Computed values

DFT-PBEsol gives K2Au2Se3S in Amm2 an electron effective mass of 0.68 m_e.

r2SCAN+D3(BJ)+SOC predicts that Ag2AlGaS2Te2 in P1 has an electron effective mass of 0.16 m_e.